We ran r2SCAN on r2SCAN+rVV10 geometries on an O atom (in a molecule with no bond to the surface; bonded to P; accepting 2 H bonds from O) of intact adsorbed PO(OMe)3 on hydroxylated α-cristobalite SiO2(101) (single silanols, 4.9 OH/nm²) (adsorbate coverage of 0.61 per nm²) and found that its net Bader charge of the oxygen atom in the ground state is -1.49 e, its Bader charge on O in the core-hole state, including the charge of the hole is -0.83 e and its ΔN_Bader of the adsorbate (core-hole state minus ground state, overestimates charge transfer) is 0.10. When the (Lu_Hf + F_O) complex in monoclinic hafnia in No. 14 (0 charge state, on the oxygen site with 3 hafnium neighbors between 2.04 and 2.14 Å) is calculated with r²SCAN, the net atomic charge from Bader analysis for one O atom 5.0 Å from the center of the defect is -1.35 e. We ran r²SCAN on the (Ge_La + Al_La) complex in hexagonal lanthana (defect charge of -3) and found that its net atomic charge from Bader analysis for one O atom 0.9 Å from the center of the defect is -1.53 e, its net atomic charge from Bader analysis for one La atom 2.6 Å from the center of the defect is 2.00 e, its net atomic charge from Bader analysis for one La atom 2.8 Å from the center of the defect is 2.09 e, its net atomic charge from Bader analysis for one O atom 2.8 Å from the center of the defect is -1.50 e, its net atomic charge from Bader analysis for one La atom 3.0 Å from the center of the defect is 2.03 e and its Bader charge of one O atom 3.0 Å from the defect center (lower value of the 2 types at that distance) is -1.54 e. When a surface O atom (bonded to 3 Zr, and to Ga of the adsorbate; 1.0 Å below the adsorbate-free surface's top heavy atom) beside the adsorbed product of the step O-H* + GaMe3 → O-GaMe2* + CH4 on hydroxylated monoclinic ZrO2(-111), with 4.5 bridging OH per nm² (coverage 0.75 per nm²) is calculated with r2SCAN on r2SCAN+rVV10 geometries (remark: the product may have lower forms), the net Bader charge of the oxygen atom in the ground state is -1.36 e and the Bader charge on O in the core-hole state, including the charge of the hole is -0.84 e. When C on Al's site next to La on Al's site in α-Al2O3 in R-3c (charge +1) is calculated with r²SCAN, the net atomic charge from Bader analysis for one O atom 3.0 Å from the center of the defect is -1.63 e, the net atomic charge from Bader analysis for one Al atom 3.1 Å from the center of the defect is 2.51 e, the mean Bader charge on 2 O atoms at 3.2 Å from the defect centre is -1.65 e, the net atomic charge from Bader analysis for one O atom 3.5 Å from the center of the defect is -1.66 e, the net atomic charge from Bader analysis for one O atom 3.6 Å from the center of the defect is -1.59 e and the net atomic charge from Bader analysis for one O atom 3.7 Å from the center of the defect is -1.67 e. When an O atom (in C4H12O4Ti; bonded to C and Ti; accepting an H bond from O) of reacted Ti(OMe)4 (turned into C4H13O5Ti (with OH from the slab, on Si)) on OH/H-terminated Si(100)-(2×1) (one of each per dimer, all OH on the same side of the dimer row) (adsorbate coverage of 0.85 per nm²) is calculated with r2SCAN on r2SCAN+rVV10 geometries (remark: the surface is metastable, as it has a lower form; other products may be lower), the net Bader charge of the oxygen atom in the ground state is -1.18 e, the Bader charge on O in the core-hole state, including the charge of the hole is -0.71 e and the ΔN_Bader of the adsorbate (core-hole state minus ground state, overestimates charge transfer) is 0.19. When the (S_O + N_O) complex in beta-gallium(III) oxide (charge +3, on the O site with 3 Ga at 1.84 to 1.94 Å, atom: O with 1 S at 1.66 Å and 2 Ga at 1.93 to 2.26 Å, 1.7 Å from the defect) is calculated with r²SCAN, the net Bader charge on O in the ground state is -1.22 e and the shift in the QTAIM atomic charge of O from its value in the defect-free crystal is 0.08 e.